compound & space group & system & theory & remark & result \\
\hline
CoAl & Pm-3m & Br trapped at a vacancy of Al, Br next to 8 Co and 6 Al, including the vacancy's formation, Br taken from HBr with release of H2, removed Al referred to the pure element & PBEsol on rescaled r2SCAN geometries & not checked against measurements; run without spin, though r2SCAN would give the crystal moments & dissolution energy neglecting zero-point vibrations 5.42 eV; zero-point-corrected dissolution energy (zero-point term from r²SCAN) 5.41 eV \\
atomic F adsorbed on Al-terminated D023-ZrAl3(110) & - & - & detailed balance with unit sticking on r2SCAN+rVV10//rev-vdW-DF2 & the same calculation in rev-vdW-DF2 missed its lab check on binding energies & base-10 logarithm of the desorption rate constant in s⁻¹ at 200 °C -45.3; base-10 logarithm of the desorption rate constant in s⁻¹ at 300 °C -34.8; base-10 logarithm of the desorption rate constant in s⁻¹ at 400 °C -27.5 \\